formula; symmetry; system; functional; remark; result
4H-SiC; P63mc, No. 186; Mg_Si–C_Si complex, 4H polytype, charge -1, spin 1/2, on the quasi-cubic site of Si and the quasi-cubic site of Si, about C1 symmetry, nucleus: C with 4 Si at 1.88 to 1.90 Å, 2.91 Å from the atom with the most spin; PBEsol on HSE06 geometries; -; "isotropic ¹³C hyperfine coupling constant 9.00 MHz; b(¹³C) (where A∥ = a + 2b) 4.87 MHz; local spin population from Voronoi analysis 0.045 electrons"
aqueous cleavage of the Ge-Si bond of Ge(OH)-Si at a corner of a ten-atom cage cut from silicon and capped with H, as on a (111) face, with Si elsewhere (a cluster model of SiGe) by HF; -; 3 more waters included explicitly, 1 mol dm⁻³ etchant, proceeds directly with no adduct; PBE0-D3(BJ)/SMD//B3LYP-D4; "this method missed its lab check; ωB97M-V's barriers for Ge and SiGe are far above those from measured etch rates"; "effective activation Gibbs energy at 25 °C (maximum rise above the lowest preceding minimum, reactants included) 154.3 kJ/mol; log10(k_Eyring/s⁻¹) per bond at 25 °C with 1 mol/L etchant -14.2"
AlN; -; Sc_Al–Ge_Al complex, charge 0, spin 1/2, about C1 symmetry, nucleus: Sc with 4 N at 2.05 to 2.10 Å, part of the defect, 2.86 Å from the atom with the most spin; DD-PBE0 on HSE06 geometries; "not checked against measurements; this charge is never the stable one"; C_Q(⁴⁵Sc) -12.6 MHz
activated complex in the gas-phase protolytic reaction between SiH2(OCH3)2 and H2 that yields SiH3OCH3 and CH3OH; -; on the singlet potential energy surface; ωB97X-D3(BJ); -; "H-O distance (forming bond) 1.10 angstrom; H–O Mayer bond order (forming bond) 0.56"
polar Pca2₁ HfO2 with cation-site fractions of 6.25% Sr and 12.5% Ta; -; stress-free, one Hf26Ta4Sr2O64 SQS, homogeneous ferroelectric reversal along the tetragonal-mediated path; r2SCAN+rVV10; "this method missed its lab check; real films switch at far lower fields"; "theoretical intrinsic coercivity from the steepest slope of the polarization-reversal path, forward 11.9 MV/cm; theoretical intrinsic coercivity from the steepest slope of the polarization-reversal path, backward 16.0 MV/cm"
amorphous In-Ga-Zn-O (In:Ga:Zn = 2:3:1); -; "In atom (with a share of the trapped electrons; neighbours O at 2.14, 2.16, 2.17 and 2.28 Å; nearest metal In at 2.95 Å; 1.53 Å from the defect) at an O vacancy with one H 3.4 Å away (charge -1; as H on metal; the missing O was bonded to 2 In, 1 Ga and 1 Zn; the metals nearest to the vacant site are In at 1.5 Å, In at 1.8 Å, In at 2.6 Å, In at 2.8 Å and Ga at 3.4 Å)"; LAK ΔSCF on r2SCAN geometries; "not checked against measurements; a learned potential made the glass; metals trap two of the electrons, and in HSE06 such forms are almost never as stable as charge +1; without the cell's charged background, about 0.2 eV higher per unit of positive charge"; In 3d core-level shift (CLS) from the mean In binding energy in the pristine film -0.30 eV
Au/Ti(0001) (single adatom, 3% biaxial tensile strain); -; -; DFT (PBEsol); not checked against measurements; lowest hopping diffusion barrier 0.119 eV
O-decorated N vacancy near the SiO2/Si3N4 interface; -; z = 0.7 Å into amorphous Si3N4, with z = 0 at interface 1; HSE06 hybrid DFT; one site in one model; "net spin moment of the cell at charge -1 0.00 μB; d_min of the O atom (bond to Si, q = -1) 1.632 angstrom; Q(O) from IAO analysis, charge state -1 -0.93 e"
the aqueous cleavage of the Ti-O bond of Ti(OH)3-OTi(OH)3 (a cluster model of TiO2) by HF2⁻; -; no further explicit waters, etchant at 1 mol/L, a path on which the metal first binds the new group; r2SCAN-D4/SMD//B3LYP-D4; "this method missed its lab check; the metal has fewer neighbors than in many solids, so may react far more easily than its film; the metal may hold too few waters; with so few waters the barrier may be far off; ωB97M-V's barriers on metals are below measured ones; forms with a further bridge, which can be much lower, were left out"; "effective activation Gibbs energy at 25 °C (maximum rise above the lowest preceding minimum, reactants included) 48.9 kJ/mol; log10(k_Eyring/s⁻¹) per bond at 25 °C with 1 mol/L etchant 4.2"
CCHCHCHCC_ads on platinum (111); -; -; rev-vdW-DF2; this method missed its lab check; energy of formation from CH4(g) and H2(g) 6.86 eV
MgO(111) after surface hydroxylation, with 13.1 OH/nm² in bridging positions; -; "F atom (bonded to W; one of 6 alike) of intact adsorbed WF6, surface coverage 1.09 nm⁻²"; PBEsol ΔSCF on r2SCAN+rVV10 geometries; "not checked against measurements; at best metastable, as a reacted form is lower; a bond of the surface opens; less sure, as electrons probably drifted into a level that the hole pulls down"; F 1s core-level shift (CLS) from the line of F bound to W in gas-phase WF6 -6.08 eV
cubic BN; -; O_N–C_B complex, charge -1, Cs symmetry, atom: the defect's C, with 2 N and 1 B as neighbours; PBEsol at r2SCAN's lattice; -; highest local vibrational mode (LVM) frequency with only this atom allowed to move 1024 cm⁻¹
amorphous Sc2O3; -; one Ne atom; transition-state theory on r2SCAN on r2SCAN+rVV10 geometries; "not checked against measurements; a learned potential made the glass; uncertain by an order of magnitude or more; a real film may be far more permeable; in some cells one of the path's saddles is unconfirmed, so the barrier may be too low, or a lower path may be missing, or the gas only turns or shifts at the saddle"; "log10 of the permeability coefficient in mol/(m·s·Pa) at infinite dilution and 25 °C, median over 5 simulation cells -60.3; log10 of the permeability coefficient in mol/(m·s·Pa) at infinite dilution and 200 °C, median over 5 simulation cells -43.2; log10 of the permeability coefficient in mol/(m·s·Pa) at infinite dilution and 400 °C, median over 5 simulation cells -34.5"
wurtzite AlN with Ca on 16.7% of the cation sites and Si on 16.7% of the cation sites; -; (0001) film at -3% biaxial strain, one quasi-random Al32Ca8Si8N48 cell, lowest unconstrained path found for polarization reversal in 48 formula units; HSE06 on r2SCAN+rVV10 geometries; -; calculated E_g (at the transition state) 3.80 eV
elementary step SiH3Cl* → SiH2Cl* + H* on NiSi(111) (Ni/Si termination, PF3 precoverage 2.6 nm⁻²); -; simulation cell of 1.16 nm² in the surface plane; RPBE//rev-vdW-DF2; "an adsorbed state may be short-lived; the reactant is unbound in this method, so this means little"; activation energy from the adsorbed reactant 0.64 eV
ordered Hf0.5Zr0.5O2; P-1, No. 2; Mn_Zr, ordered compound, μ_i set to the pure elements; r2SCAN with HSE06 band edges; not checked against measurements; "formation energy ΔE_f with the Fermi level at the center of the bandgap 6.11 eV; stable charge state q at midgap E_F -1 e"